First-principles data

Calculations on the band of the rock of CH3 bonded to N (the 3rd highest in wavenumber of 3 such; 4 modes per cell) at the reacting site before the step O-H* + O-Hf(C5H5)(NMe2)2* → (O)2Hf(C5H5)(NMe2)* + HNMe2 (earlier: HfCp(NMe2)3 binds at O-H and loses NMe2 as HNMe2) on amorphous SiO₂ with a surface OH density of 4.1 nm⁻² (simulation cell of 1.5 nm²) with r2SCAN+rVV10 (remark: one small patch, and a learned potential made the glass) yield a share of the named motion in the band of 79 %. With r2SCAN+rVV10, we obtain for the band of the rock of SiH2 bonded to Cl and Si (mixed with the motion of the slab's own bonds; one mode per cell) at the reacting site after the step SiH2Cl2(g) → SiH2Cl* + Cl* (at the two atoms of one dimer (bare Si and bare Si)) on Si(001)-2×1 with adsorbed H on all spectator sites (simulation cell of 2.4 nm²) (remark: the product may have lower forms) a share of the named motion in the band of 56 %.